* 0.463 at.% Al-substituted Ge (Fd-3m, impurity density 2.0×10²⁰ cm⁻³), periodic array of neutral dopants, at the undoped r2SCAN lattice, no spin-orbit coupling, conduction band edge taken at L: LAK on r2SCAN geometries (remark: the same calculation in HSE06 missed its lab check) Burstein–Moss shift of the undoped host at the same hole concentration in the rigid-band approximation 0.282 eV, m_opt (pristine host, rigid-band model, equal hole density) 0.268 m₀, unscreened ħω_p (undoped host, rigid bands, same hole concentration) 1.02 eV
* gas-phase dissociative ionization e⁻ + ZrEt → Zr⁺ + C2H5 + 2 e⁻: B2GP-PLYP-D3(BJ)//ωB97X-D3(BJ) (remark: not checked against measurements; a ground state's spin is unsure; an atom's spin-orbit lowering may be too small) minimum energy thermochemically required for the reaction at 0 K 8.82 eV
* low quartz (silicon dioxide), complex of the oxygen vacancy and a hafnium-for-silicon substitution, net spin 0 μB at charge 0 and 1 μB at charge -1: HISS (remark: the same atoms are lower as another defect; such values missed their lab check) vertical emission energy for radiative capture of an electron by the defect in charge state 0 0.06 eV, Franck-Condon photoionization energy for electron release from charge -1 2.22 eV, vertical emission energy for radiative hole capture at charge state -1 6.76 eV, vertical optical transition energy for hole ionization at q = 0 8.91 eV
* clean (0001) face of Al2O3 in the alpha phase, surface O atom (bonded to 3 Al, and to P of the adsorbate; level with the adsorbate-free surface's top heavy atom; one of 3 alike) beside reacted PCl3 (split into P (on O) and 3 × Cl (on Al)), coverage 0.73 per nm²: r2SCAN on r2SCAN+rVV10 geometries (remark: other products may be lower) ground-state QTAIM charge of O -1.63 e, Bader charge on O in the core-hole state, including the charge of the hole -0.97 e
* metallic rhodium (Rh) (Fm-3m), edge dislocation with Burgers vector 1/2⟨110⟩, Burgers vector 1/2⟨110⟩, line along ⟨112⟩, glide plane (111), dipole array with cores 24 Å apart: r2SCAN on PBEsol geometries (remark: not checked against measurements) line energy of the dislocation, sum of core energy and elastic strain energy 1.516 eV/Å
* perovskite BaZrO3, (110) film at -2% biaxial strain, space group Imma: LDA (remark: not checked against measurements) strain energy with respect to the stress-free structure 49.9 meV per formula unit, avg. in-plane stress (tensile +, compressive −) -6.0 GPa
* one Zr atom on free-standing monolayer 1H-MoS2 with Nb in place of one Mo: rev-vdW-DF2 on r2SCAN+rVV10 geometries (remark: not checked against measurements; assumes that the spin changes freely) barrier to cross the sheet from its landing position 3.25 eV
* solution-phase equilibrium [Mg(H2PO4)(H2O)5]⁺ ⇄ [Mg(HPO4)(H2O)5] + H⁺ (solvent: water), ligand, in any protonation state: phosphate: PBE0-D3(BJ)/SMD//B3LYP-D4 with no outer waters and a literature proton hydration energy (remark: the same calculation in ωB97M-V/SMD missed its lab check; the method's mean absolute error on like measurements is 4.1 log units) dissociation constant (pKa, 25 °C) 6.5
* gas-phase dissociation SeH(OMe)⁻ → SeH + OCH3⁻: ωB97M-V//ωB97X-D3(BJ) (remark: not checked against measurements) reaction energy for dissociation at 0 K 1.14 eV
* face-centered cubic metallic lead: RPBE + Boltzmann transport with electron-phonon scattering (remark: the same calculation in r2SCAN missed its lab check on Hall coefficients for a constant mean free path) ordinary RH at 295 K (low-field limit, negative if electron-like) 0.728 ×10⁻¹⁰ m³/C, phonon-limited μH(295 K) 4.6 cm²/Vs
* non-crystalline InGaZnO4, O atom (bonded to 1 In, 1 Ga and 2 Zn; 3.48 Å from the defect) at interstitial H (charge +1; as a hydroxyl; nearest metals Ga at 2.4 Å, In at 2.5 Å, In at 2.7 Å, In at 2.9 Å and In at 3.0 Å): LAK on r2SCAN geometries (remark: such values missed their lab check; a learned potential made the glass) ¹⁷O NMR quadrupolar coupling parameter C_Q 3.04 MHz
* gaseous La(CF3)2, name: bis(trifluoromethyl)lanthanum: ωB97M-V without VV10//ωB97X-D3(BJ) (remark: not checked against measurements) orientationally averaged static electronic polarizability 18.7 Å³
* a free-standing (-111) film of 5 cation layers cut from monoclinic (P21/c) HfO2, in-plane lattice relaxed, with areas as cut, bare: LDA on r2SCAN+rVV10 geometries (remark: not checked against measurements) surface energy σ (mean of both faces) 1.32 J/m², total energy relative to the bulk m-phase (P21/c) 357.9 meV per cation, vacuum-level difference ΔE_vac between the two sides (absolute value) 0.00 eV
* Nb4N3 (I4/mmm), vacancy-assisted tungsten migration, on Nb's site, paired with a vacancy of Nb: HSE06 on r2SCAN geometries (remark: not checked against measurements; a hybrid on so coarse a k-mesh is unreliable in a metal; activation energies built on it missed their lab check) Em in the (001) plane 3.98 eV, peak energy of the highest impurity–vacancy exchange step, measured from the most strongly bound impurity–vacancy pair 3.98 eV
* surface dissociation step AlH2I* + * → AlHI* + H* on Al/Ir-terminated IrAl(110): harmonic transition-state theory on RPBE//rev-vdW-DF2 (remark: a bond is so stretched that an adsorbate may be little more than its pieces) log10(k1/s⁻¹), forward step, T = 200 °C 12.7, log10(k1/s⁻¹), forward step, T = 300 °C 12.8, log10(k1/s⁻¹), forward step, T = 400 °C 12.9, log10 of the reverse rate constant in s⁻¹ at 300 °C, per site at unit coverages 9.9
* Al(N(CH3)2)* → Al* + N(CH3)2* on Al/Co-terminated CoAl(110): r2SCAN+rVV10//rev-vdW-DF2 (remark: the same calculation in rev-vdW-DF2 missed its lab check; the slab's lower magnetic state isn't used) activation energy (Ea) relative to the adsorbed reactant state 1.23 eV
* silicon (Si), substitutional hydrogen: r2SCAN with HSE06 band edges (remark: not converged with the cell's size; this method missed its lab check on levels) zero-phonon energy for electron capture at a centre of charge +1 0.82 eV, lattice reorganization energy λ (e⁻ capture, initial q = +1) 0.18 eV, ⟨ħω⟩ (e⁻ capture, initial q = +1) 54 meV, lower bound on the HR factor for electron capture at charge +1 3.4, classical barrier for nonradiative electron capture in the +1 charge state 0.55 eV, emission linewidth at 300 K for electron capture by the +1 charge state 0.26 eV
* the gas-phase ligand exchange Rh(CH2CHCHCH2)Cp + AlH3 → RhH(CH2CHCHCH2) + AlH2Cp: r2SCAN-D4//ωB97X-D3(BJ) (remark: not checked against measurements) ΔHr(T = 298 K) 154.7 kJ/mol
* gas-phase electron-impact dissociative ionization CoCl2(OH2) + e⁻ → Cl⁺ + CoCl(OH2) + 2e⁻: ωB97M-V//ωB97X-D3(BJ) (remark: not checked against measurements) minimum energy thermochemically required for the reaction at 0 K 16.74 eV
* the gas-phase reaction CHBr3 → CHBr2 + Br: PBE0-D3(BJ) d_reactant(C-Br), leaving ligand 1.920 Å, Wiberg-Mayer bond order to the leaving group (total) 1.00, relaxed bond stiffness (inverse compliance) of the bond being cleaved 240 N/m, total Bader charge of the departing ligand in the reactant complex -0.03 e, electronic dissociation energy to unrelaxed fragments 288 kJ/mol
* gas-phase silyl group transfer between Zn(CH3)2 and SiH4 producing Zn(SiH3)(CH3) and CH4: PBE0-D3(BJ)//ωB97X-D3(BJ) (remark: not checked against measurements) ΔHr(T = 298 K) -44.3 kJ/mol
* Ir (Fm-3m), free-standing 1.09 nm thick (110) film, 8 atomic layers, with 9.5 O atoms/nm² adsorbed in an ordered layer on the top face, 300 K, current along [001]: r²SCAN (remark: not checked against measurements) ballistic conductance per unit width G/W 14.9 G₀/nm, Sharvin conductance per unit area 1.06 ×10¹⁵ S/m², conductance per unit cross section relative to bulk in the ballistic limit 0.524, conductivity normalised by its bulk value at the same constant τ 0.234
* CH3N(C)CH2CH(CH2)O(ads) → CH3N(C)CH2CHCH2(ads) + O(ads) on the Ni(111) surface: r2SCAN+rVV10//rev-vdW-DF2 (remark: not checked against measurements) ΔE_rxn (species adsorbed separately) -0.61 eV
* the gas-phase ion-pair formation e⁻ + AsEt2 → AsEt⁻ + C2H5⁺ + e⁻: PBE0-D3(BJ)//ωB97X-D3(BJ) (remark: not checked against measurements) minimum energy thermochemically required for the reaction at 0 K 9.80 eV
* amorphous In-Ga-O with In:Ga = 1:2, O atom (bonded to 1 In and 2 Ga; 3.22 Å from the defect) (the lower in coupling of 2 such) at an O vacancy holding one H (charge +1; as H on metal; the missing O was bonded to 1 In and 2 Ga; nearest metals Ga at 1.9 Å, Ga at 2.0 Å, In at 2.3 Å, In at 3.3 Å and Ga at 3.5 Å): r²SCAN (remark: such values missed their lab check; a learned potential made the glass) ¹⁷O NMR quadrupolar coupling parameter C_Q -5.37 MHz, ηQ 0.80
* gallium(III) nitride (GaN), complex of the nitrogen vacancy and a lithium-for-gallium substitution, net spin 0 μB at charge +1 and 1 μB at charge 0: HISS (remark: one charge is never the lowest (negative U); this method missed its lab check) (+/0) thermodynamic transition level above the valence band edge 1.85 eV, (+/0) thermodynamic transition level below the conduction band edge 2.21 eV
* C6H6 adlayer on the Mo/N-terminated β-Mo2N(001) surface, 1.08 nm² cell: rev-vdW-DF2 (remark: not checked against measurements; at best metastable in rev-vdW-DF2) mean adsorption energy (per adsorbate, negative for favorable adsorption) at a surface density of 2.8 nm⁻² -1.71 eV
* copper dialuminide (CuAl2) (I4/mcm), rhodium-for-copper substitution: r²SCAN Ω_rel (supercell size: 192 sites) 3.3 Å³, distance from the point-defect atom to the closest copper atom 2.50 Å, Q_Bader(Rh), defect atom -3.81 e
* HfFCl⁺ + Cl + 2e⁻ channel in electron ionization of gaseous HfFCl2: CCSD(T)//ωB97X-D3(BJ) (remark: not checked against measurements) minimum energy thermochemically required for the reaction at 0 K 12.75 eV
* rutile (titania), silver-for-titanium substitution, net spin 1 μB at charge -2 and 0 μB at charge -3: HSE06 (remark: depends on the cell's size; the host also self-traps holes; such energies were too low in their lab check) vertical emission energy for radiative hole capture at charge state -3 1.00 eV, vertical optical transition energy for hole ionization at q = -2 2.64 eV
* second intermediate in the aqueous cleavage of the Si-O bond of Si(OSiH3)(OH)2-OSiH3 (a cluster model of SiO2) by water (helped by acetic acid), 3 further explicit waters, etchant at 1 mol/L, associative path; at this point: adduct: ωB97M-V/SMD//B3LYP-D4 Si–O(leaving group) Wiberg bond index 0.53, IAO net charge q(Si) of the central atom 1.86 e, IAO charge q(O) of the leaving atom -1.01 e
* monoclinic arsenic(III) selenide, silicon-for-selenium substitution, on the 4e site with 2 As neighbours at a mean 2.43 Å: HSE06 (remark: a charge may not be stable) (−/2−) thermodynamic transition level above the valence band edge 1.24 eV, (−/2−) thermodynamic transition level below the conduction band edge 0.82 eV